Al(CH3)2* + RhF6* → Al(CH3)2F* + RhF5* on Rh(111); harmonic transition-state theory on RPBE//rev-vdW-DF2 (remark: the saddle is only one stage's, and another may be higher; a lower minimum lies just before the saddle; DFT didn't follow the whole path); log10 of the forward rate constant in s⁻¹ (200 °C, per site at unit coverages) 7.7; log10 of the forward rate constant in s⁻¹ (300 °C, per site at unit coverages) 8.5; log10 of the forward rate constant in s⁻¹ (400 °C, per site at unit coverages) 9.1
gas-phase ion-pair formation e⁻ + MgMeCl → MgCl⁺ + CH3⁻ + e⁻; ωB97M-V//ωB97X-D3(BJ) (remark: not checked against measurements); thermochemical threshold energy at 0 K 10.40 eV